With HISS, we obtain for a Ga vacancy near the interface between Al₂O₃ and In₀.₅Ga₀.₅As(110) (9.1 Å into the In0.5Ga0.5As from interface 2, the lower (110) face of In0.5Ga0.5As against Al2O3, at a site bonded to 4 As) (remark: one site in one model; one charge is only metastable; the defect moves or rebonds away from this site; the same calculation in HSE06 missed its lab check) a trap energy E_T − E_V for the +3/+1 transition, with respect to the In₀.₅Ga₀.₅As valence band of -0.05 eV, a trap energy E_T − E_V for the +2/+1 transition, with respect to the In₀.₅Ga₀.₅As valence band of -0.37 eV and a trap energy E_T − E_V for the +1/0 transition, with respect to the In₀.₅Ga₀.₅As valence band of 1.03 eV.